Calculated properties

B substituting for Si in Ge3Si (Pmn21) (1 in 8) was studied in DFT-PBEsol, where its substitutional energy equals 0.7 eV. A zinc-for-germanium substitution in rhombohedral Co₃PdGeSi₃ (R3) (1-in-4 replacement) was studied in AM05 (remark: doubtful: it includes the strain energy of another functional's geometry), where its substitutional energy equals -0.4 eV.